crystal, symmetry, functional, result
WPdPt4, Pmmm, r2SCAN meta-GGA, interband ε2 at 0.5 eV 98; interband ε2 at 0.75 eV 70; interband ε2 at 1 eV 64; interband ε2 at 1.25 eV 51; interband ε2 at 1.5 eV 47; interband ε2 at 2 eV 37
B2CoTi2, "Cmmm, #65", r2SCAN meta-GGA, nearest-neighbour B–B distance 1.77 angstrom; nearest-neighbour bond length d(Co–B) 2.26 angstrom; nearest-neighbour bond length d(Ti–B) 2.33 angstrom
NbB, Pnma, r2SCAN meta-GGA, interband ε2 at 0.5 eV 48; interband ε2 at 0.75 eV 40; interband ε2 at 1 eV 36; interband ε2 at 1.25 eV 28; interband ε2 at 1.5 eV 26; interband ε2 at 2 eV 23
InMg2Pt, "P6_3/mmc, #194", r2SCAN meta-GGA, main component Vzz of the EFG tensor at Mg -1.02 ×10²¹ V/m²; electric field gradient asymmetry η at the magnesium nucleus 0.00; absolute value of eQV_zz/h at the magnesium nucleus 4.89 MHz; frequency of the uppermost Mg NQR line 1.47 MHz; main component Vzz of the EFG tensor at In 26.9 ×10²¹ V/m²; electric field gradient asymmetry η at the indium nucleus 0.00